formula  symmetry  case  theory  remark  static permittivity  measured
scheelite-type SrMoO4  I41/a  -  LDA+U  -  10.0  static permittivity = 9.49 (ceramic, microwave frequency)
Mg2SiO4 (magnesium orthosilicate)  P-3m1  +1.2% uniaxial strain along [1-100]  DFT-r2SCAN  -  7.7  unstrained Mg2SiO4 (forsterite, Pnma): static permittivity = 6.5 (commercial forsterite ceramic)
Lu2InBiO6  R3  -  DFT-r2SCAN  -  21.6  -
Li3AlGa2O6  C2/m  -  DFT-PBEsol  -  14.8  -
Ti2PtNiGe2  R3m  -2% uniaxial strain along [0001]  DFT-r2SCAN  -  24.9  -
SrBiS2Cl  C2/m  on the lattice of CaBiS2Cl  DFT-r2SCAN  -  19.6  -
Ba2LaTaO6  C2/m  -3% biaxial strain in the (001) plane  DFT-r2SCAN  -  30.3  unstrained Ba2LaTaO6 (phase not stated): static permittivity = 37.1 (ceramic, microwave frequency)
ZrGeO4 (zirconium germanate)  I4_1/a  +3% biaxial strain in the (001) plane  DFT-r2SCAN  -  18.6  -
TlGa4AlP6  P3m1  -  DFT-r2SCAN  doubtful  12.4  -
B2NP  I-42d  -  SOGGA11  -  9.3  -
HfSn3O8  P-4m2  -  DFT-PBEsol  -  10.3  -
Zn2HfTiO6  R3  -  DFT-PBEsol  -  36.1  -
YMg2SbO6  R3  -  DFT-PBEsol  -  12.4  -
BaTiF6  Fm-3m  -  DFT-r2SCAN  -  6.0  -
RbPtO6I  P312  +0.8% biaxial strain in the (11-20) plane  DFT-PBEsol  -  7.4  -
SrMgS2O8  R-3  -  DFT-r2SCAN  -  8.3  -
Mg2ZnO3  Cc  -1.2% biaxial strain in the (001) plane  DFT-PBEsol  -  6.8  -
zinc-blende BP  F-43m  -2% uniaxial strain along [110]  r2SCAN+D3(BJ)-ATM  -  8.9  unstrained BP (zincblende, F-43m): static permittivity = 11 (300 K)
Li3Cl2At  Imm2  +1.2% biaxial strain in the (001) plane  DFT-r2SCAN  -  5.6  -
hexagonal InGaO3  -  +0.75% shear strain between [0001] and [11-20]  DFT-r2SCAN  -  11.7  -
SiO2  P21/c  -1.6% biaxial strain in the (001) plane  DFT-PBEsol  -  4.1  unstrained SiO2 (amorphous, silica glass): static permittivity = 3.8 (298 K)
FrCsTiCl6  F-43m  -  DFT-PBEsol  -  6.9  -
Rb2AsOF5  I4mm  +0.5% biaxial strain in the (110) plane  DFT-PBEsol  -  5.8  -
MgCdZn2O4  I-42m  -  DFT-PBEsol  doubtful  9.6  -
Cs2LiAlCl6  Fm-3m  at 1 GPa  DFT-PBEsol  -  11.4  -
Li3Lu2ScS6  P-31m  -  DFT-r2SCAN  -  20.3  -
Cd6TiO8  Fm-3m  -  DFT-r2SCAN  doubtful  19.5  -
MgB2C2  Pnnm  +3.6% shear strain between [010] and [001]  DFT-r2SCAN  -  12.1  -
Mg3Hf2TiIr3Ga3  Imm2  -  DFT-PBEsol  doubtful  35.7  -
Na3H2F  I4/mmm  -  DFT-r2SCAN  -  6.9  -
RbKNaRhH6  P3m1  -  BLYP  -  6.5  -
SrAl2O4 (strontium aluminate)  Pnma  -  DFT-r2SCAN  -  12.6  -